m-HfO2, Ca_Hf-H_i associate by r2SCAN meta-GGA => (−/3−) level relative to the valence band maximum 3.77 eV
wurtzite MgTe, Ni_Mg, in the growth that favours it most by r2SCAN+rVV10 with HSE06 band edges => defect formation energy of the +2 charge state for EF at the valence band edge 1.33 eV, defect formation energy of the +1 charge state for EF at the valence band edge 0.65 eV, defect formation energy of the 0 charge state for EF at the valence band edge 1.05 eV, defect formation energy of the -1 charge state for EF at the valence band edge 3.06 eV, defect formation energy of the -2 charge state for EF at the valence band edge 6.64 eV
O12Y4Zr3(01-2) surface in P-1, top layer 3 O, then O by r2SCAN meta-GGA => height of occupied surface states above the valence-band maximum (VBM) 0.45 eV, isotropic surface stress f (tensile positive) 1.9 N/m
C20H10BF2N3S4 in P-1 by r2SCAN+rVV10 => hull distance 246 meV per atom, cohesive energy Ec 5.45 eV atom⁻¹, density ρ 1.68 g/cm3
monoclinic NaS2Sb, V_Na by HSE06 hybrid DFT => (0/−) level relative to the valence band maximum 0.02 eV, (0/−) level's depth below the conduction band minimum 1.56 eV
YV0.875Al0.125O3 in Pnma, random alloy by r2SCAN+U => mean nearest-neighbour V–O distance 2.02 Å, mean nearest-neighbour Al–O distance 1.94 Å
S3Sc4Se(201) surface in Cmmm, top layer Sc, then Sc2SeS3 by r2SCAN meta-GGA => outward displacement of the outermost Sc atoms relative to the slab centre -0.24 Å
AlFe2O4 spinel(110) surface, top layer a half layer of FeO2, then FeAlO2 by r2SCAN meta-GGA => work function φ 5.06 eV